formula & symmetry & functional & volume [Å³ per atom] \\
\hline
Zn3CdS2Te2 & P4/mmm, tetragonal & DFT (PBE) & 22.0 \\
TaMoCo2 & Cmmm, orthorhombic & DFT-LDA & 12.7 \\